We ran r2SCAN meta-GGA on Mo incorporated on the W sublattice next to H at an interstitial site (Mo(W)–Hᵢ) in 2H-tungsten disulfide (No. 194) (2H phase, at the experimental lattice parameters, q = -1) (remark: such values missed their lab check, which had only other elements) and found that its initial-state S 2p core-level shift (CLS) in binding energy vs. pristine bulk, mean over 2 atoms 4.1 Å from the defect centre is -0.54 eV, its initial-state ΔBE(S 2p) vs. defect-free crystal (single atom at r = 4.2 Å from defect center) is -0.42 eV, its initial-state ΔBE(W 4f) vs. defect-free crystal (single atom at r = 4.7 Å from defect center) is -0.40 eV and its initial-state ΔBE(S 2p) vs. defect-free crystal (single atom at r = 5.1 Å from defect center) is -0.17 eV.